Calculated properties

orthorhombic WTe2(001) grown on rhombohedral Bi2Se3(0001); r²SCAN+rVV10; shortest distance across the interface 3.68 Å; interfacial dipole energy -0.28 eV
Ni(111) on top of Ni2Si(100); r²SCAN+rVV10 (remark: this method failed its lab check); work of separation W_sep 3.70 J/m2; metal–substrate work of adhesion W_a (not exceeding 2σ_metal) 3.70 J/m2; contact angle θ 60 °
Al0.5Ga0.5As0.75Sb0.25–Al0.875Ga0.125As0.3125Sb0.6875 heterointerface, coherently strained to (001)-oriented InP; HSE06 with spin–orbit coupling; CBM of Al0.875Ga0.125As0.3125Sb0.6875 relative to Al0.5Ga0.5As0.75Sb0.25 0.142 eV; VBM of Al0.5Ga0.5As0.75Sb0.25 relative to Al0.875Ga0.125As0.3125Sb0.6875 -0.183 eV; calculated E_g(Al0.5Ga0.5As0.75Sb0.25) 1.359 eV; calculated E_g(Al0.875Ga0.125As0.3125Sb0.6875) 1.318 eV
orthorhombic W2C(010) grown on orthorhombic Ag2GeO3(010); r²SCAN+rVV10; shortest distance across the interface 1.93 Å; interfacial dipole energy -0.78 eV
Ir(001) on top of Re-ended ReB2(0001); r²SCAN+rVV10; work of separation W_sep 6.09 J/m2; metal–substrate work of adhesion W_a (not exceeding 2σ_metal) 6.09 J/m2; contact angle θ 44 °; interfacial distance 2.10 Å
tetragonal AgGaSe2(101) grown on tetragonal MgGeP2(101), coincidence cell 2; r²SCAN+rVV10; minimum film–substrate interatomic distance 2.39 Å
Ni(111) on top of YF3(001); r²SCAN+rVV10 (remark: this method failed a lab check: a work of adhesion's change between two substrates); work of separation W_sep 0.79 J/m2; metal–substrate work of adhesion W_a (not exceeding 2σ_metal) 0.79 J/m2; contact angle θ 133 °
orthorhombic Sc2Te3(001) on top of orthorhombic PbZrO3(100); r²SCAN+rVV10 with HSE06 band edges; VBM of Sc2Te3 relative to PbZrO3 1.38 eV; CBM of Sc2Te3 relative to PbZrO3 -1.83 eV
ErGa3 on InAlP2(110); DFT (r2SCAN); areal energy density of the interface 0.09 J/m2
Fd-3m Si(110) on F-43m ZnS(110); hybrid DFT (HSE06); VBM of Si relative to ZnS 1.72 eV; vs experimental value: the interface of Si with ZnS: valence band offset = 0.7 eV (in size, (111) face)
a-HfO2 with a crystalline TiAlN2 metal gate, interfacial oxygen 7 nm⁻²; r²SCAN with HSE06 band edges (remark: a learned potential made the glass; doubtful); E_F − E_v at the interface 1.861 eV
SnSe2/ZrNI bilayer; r²SCAN+rVV10 with HSE06 band edges; CBM of SnSe2 relative to ZrNI -0.840 eV
orthorhombic BaPdS2(010) on top of monoclinic ScAl3N4(010) [wurtzite (11-20)]; r²SCAN+rVV10 with HSE06 band edges; VBM of BaPdS2 relative to ScAl3N4 0.91 eV; CBM of BaPdS2 relative to ScAl3N4 -2.93 eV
tetragonal Rb2HgO2(001) on top of cubic NiO(100); r²SCAN+rVV10 with HSE06 band edges; VBM of Rb2HgO2 relative to NiO -0.50 eV; CBM of Rb2HgO2 relative to NiO -1.74 eV
orthorhombic Cr3C(010) grown on InSe(0001) (P63/mmc); r²SCAN+rVV10; shortest distance across the interface 2.36 Å; interfacial dipole energy -0.48 eV
tetragonal ScVO4(101) grown on tetragonal InGaP2(112) [zincblende (110)]; r²SCAN+rVV10; work of separation W_sep 0.53 J/m2; shortest distance across the interface 2.11 Å; interfacial dipole energy -0.90 eV
monoclinic NdS2(100) grown on orthorhombic CaZrO3(010); r²SCAN+rVV10; work of separation W_sep 1.39 J/m2; shortest distance across the interface 2.26 Å; interfacial dipole energy 1.68 eV
VNi2Ga on β-Ga2O3(100); DFT (r2SCAN); areal energy density of the interface 1.46 J/m2
I-42d ZnGeAs2(110) on I-42d ZnSiAs2(110); r²SCAN+rVV10 (remark: not checked against measurements); VBM of ZnGeAs2 relative to ZnSiAs2 0.23 eV; CBM of ZnGeAs2 relative to ZnSiAs2 -0.51 eV
Zr in place of Ni at the interface of NiGe(010) on Ge(001), 0.78×10¹⁴ per cm²; DFT (r2SCAN) (remark: another sort of site lies lower; an idealized interface; this method failed its lab check); E_seg (relative to bulk NiGe) -1.19 eV
tetragonal Si3Ge(112) [diamond structure (110)] on top of cubic ZnS(110); r²SCAN+rVV10 with dielectric-dependent hybrid r²SCAN band edges (remark: not checked against measurements); VBM of Si3Ge relative to ZnS 2.33 eV; CBM of Si3Ge relative to ZnS -0.83 eV
TaSi2/Si(111), with interfacial As; r²SCAN with HSE06 band edges (remark: this method failed its lab check); E_c − E_F at the interface 0.41 eV; E_F − E_v at the interface 0.71 eV
ZrNCl/MoSi2N4 bilayer; r²SCAN+rVV10 with HSE06 band edges; CBM of ZrNCl relative to MoSi2N4 -0.978 eV
Pnma GdAlO3(100) on R-3 ZnTiO3(10-14); r²SCAN+rVV10; work of separation W_sep 2.17 J/m2; shortest distance across the interface 1.93 Å; interfacial dipole energy -0.34 eV